Computed values

| compound | space group | case | theory | ΔHf [eV/atom] | measured |
|---|---|---|---|---|---|
| BiSeI | P4/nmm | - | vdW-DF3-opt2 | -0.3 | BiSeI (Pnma): formation enthalpy -27.2 kcal/mol (vapour pressure measurement) |
| magnesium orthotitanate | Imma | - | DFT-HSE06 | -3.0 | Mg2TiO4 (Fd-3m): formation enthalpy -2163.3 kJ/mol (298 K) |
| Fe2Mo3N6 | Cm | - | DFT-r2SCAN | -0.2 | - |
| HoCu4Pb | F-43m | - | DFT-r2SCAN | -0.1 | - |
| Mn3Ni2PdAs3 | I-4m2 | - | DFT-r2SCAN | -0.4 | - |
| Na2CdZnSb2 | P21/m | - | DFT-PBE | -0.3 | - |
| Lu4O5F2 | R-3m | - | DFT-HSE06 | -3.8 | - |
| CoFeO3 | R3c | - | PBE+U | -1.4 | - |
| SrCoGe2O6 | R3 | - | r2SCAN+U | -2.0 | - |
| Lu2Be2SiO7 | P-421m | - | DFT-r2SCAN | -3.4 | - |
| Rb2CuAuC4 | P-3m1 | - | DFT-r2SCAN | 0.2 | - |
| ZnHf3P2N8 | R-3m | - | DFT-r2SCAN | -0.9 | - |
| CrVCl6 | R-3 | - | DFT-PBE | -1.1 | - |
| MgAl2Se4 | P-3m1 | - | r2SCAN+rVV10 | -1.1 | - |
| LaOsP | P4/nmm | NSP calculation | DFT-PBE | -0.8 | - |
| iron(II) oxide | C2/c | - | r2SCAN+U | -1.4 | FeO (Fm-3m): formation enthalpy -272 kJ/mol |